First-principles data

| compound | symmetry | theory | remark | result |
|---|---|---|---|---|
| MnRuSr2O6 | I4/m | DFT-PBEsol | not the ground state | total magnetic moment per atom 0.37 μB per atom |
| Nb2Hf3C3N2 | I4/mmm | N12 | - | V/N 11.2 Å³/atom |